DFT results

hexagonal MoSb (P-6m2) by DFT (LDA) => cell volume per atom 19.1 Å³ per atom
monoclinic In$_2$SbBi (P2$_1$/m), +2.4% isotropic strain within the (001) plane by PW91 => mean density of states in a window of roughly ±0.2 eV centred on E$_F$ 0.267 states/eV per atom